First-principles data

Cd2Zn2S3Se (space group Cmm2), +2.4% uniaxial strain along [010] | MACE-MPA-0 (machine-learned potential) | atomic volume: 24.1 Å^3/atom
Ag3PS4 (space group Pmn21, No. 31), under biaxial strain of -1% in the (100) plane | r²SCAN | elastic strain energy: 0.969 meV/atom | mean in-plane stress (negative in compression): -0.727 GPa
Ti2InAl3 (space group Cmmm, No. 65) | MS-B86bl | density of states within about 0.2 eV of the Fermi energy: 0.429 states/eV per atom
AgCu2InS4 (space group I-42m, No. 121), at the lattice parameters of AgCu2GaS4 | HSE12s | density of states within about 0.2 eV of the Fermi energy: 0.520 states/eV per atom
HfNi2Ge (space group P63/mmc) | LDA | atomic volume: 13.5 Å^3/atom
Mg2La2Cu2Si3Ge (space group C2), on the lattice of Mg2La2Ag2Si3Ge | GGA-PBEsol (remark: without LO-TO splitting) | maximum zone-center phonon frequency (no LO-TO splitting): 358 cm-1
Zn2InPN4 (space group I-4, No. 82), at the lattice parameters of Zn2GaPN4 | r²SCAN | average nearest-neighbour interatomic distance: 1.773 angstrom | average distance from the In site to its 4 nearest neighbors: 2.069 angstrom
Ca2ZnF6 (space group P-3m1) | PET-MAD-S 1.6 (machine-learned potential) | second-order elastic constant C44: 46.93 GPa | VRH Poisson's ratio: 0.334 | speed of sound (longitudinal, polycrystalline): 6.033 km/s | transverse sound velocity vt of the polycrystalline aggregate: 3.015 km/s | θD^el: 444.8 K
Ac2Lu2Te5S (space group Cm, No. 8), under biaxial strain of -1.6% in the (010) plane | GGA-PBEsol | atomic volume: 30.8 Å^3/atom
TaPd (space group P4/mmm, No. 123) | GGA-PBEsol | atomic volume: 15.8 Å^3/atom
SrAgCuZn (space group R3m, No. 160) | PET-OMAD-S (machine-learned potential) | atomic volume: 21.8 Å^3/atom
Cu2VTe3S (space group Cm, No. 8) | SCAN+rVV10 | atomic volume: 25.3 Å^3/atom
ZnCdCl4 (space group P2221, No. 17) | GGA-PBEsol | computed lowest direct band-gap energy E_dir: 3.540 eV
SrMn2Sb2 (space group P-3m1), +2% biaxial strain in the (0001) plane | r2SCAN+SOC (remark: not the ground state) | magnetization M: 1.81 μB per atom
Ag4Ti2S2Te3Se (space group P1) | r²SCAN | bulk modulus K: 35 GPa
TiWNiAl (space group F-43m, No. 216) | r²SCAN | formation enthalpy: -0.05 eV/atom
Cd3SSe2 (space group Imm2, No. 44) | r²SCAN | length of lattice vector a: 4.276 angstrom | cell length b: 12.84 angstrom | unit-cell edge length c: 6.042 angstrom | ρ_calc: 5.280 g/cc | average nearest-neighbour interatomic distance: 2.583 angstrom
La4NAsSb2 (space group P2/m, No. 10) | PET-OMAD-S (machine-learned potential) | min. optical phonon freq. at Γ (imag. as negative): -160.9 cm-1
AlB2-type HfB2 | optB88-vdW | density of states within about 0.4 eV of the Fermi energy: 0.100 states/eV per atom
Ta4TiN5 (space group P-6m2, No. 187) | vdW-DF-cx (remark: doubtful: it includes the strain energy of another functional's geometry) | formation enthalpy: -1.68 eV/atom
Ge2S2SeTe (space group P3m1, No. 156) | rVV10 | atomic volume: 23.5 Å^3/atom
Pb4SSeTe2 (space group Pm, No. 6) | r2SCAN+rVV10 (remark: doubtful) | CBM effective mass: 0.95 mₑ
Cd2HgBe2Te5 (space group R3m, No. 160) | HSE | formation enthalpy: -0.39 eV/atom
CaMg2Te3 (space group Immm) | GGA-PBEsol | computed bandgap energy: 0.99 eV
YFCl2 (space group C2/c) | GGA-PBEsol | atomic volume: 20.0 Å^3/atom
Si3Ge2C (space group Imm2, No. 44) | GGA-PBEsol | formation enthalpy: 0.15 eV/atom
GdScO3 (space group Pnma) | B1WC | max. atomic spin moment ms: 6.833 μB
4H-SnS2, under 4 GPa pressure | r2SCAN+D3(BJ) | volume change: -9.010 %
Fe6Al3VSi2 (space group Cmmm, No. 65) | OFR2 | atomic volume: 10.9 Å^3/atom
InAl4NAs4 (space group R3m) | r²SCAN | ρ_calc: 4.198 g/cc | average nearest-neighbour interatomic distance: 2.306 angstrom | length of lattice vector a: 3.925 angstrom | unit-cell edge length c: 47.72 angstrom | average Al-site bond length (first coordination sphere): 2.387 angstrom
CaO, under biaxial strain of +1.6% in the (111) plane, other dimensions fixed | r²SCAN | average high-frequency dielectric constant: 3.510 | mean long-wavelength refractive index: 1.874 | linear birefringence (e-ray index minus o-ray index): -0.007 [observed: unstrained CaO (NaCl type, Fm-3m): electronic permittivity = 3.28; unstrained CaO (lime, Fm-3m): refractive index = 1.838 (at 589 nm)]
NaCuF6 (space group R-3m, No. 166), under 1.5 GPa pressure | HSE | computed bandgap energy: 2.31 eV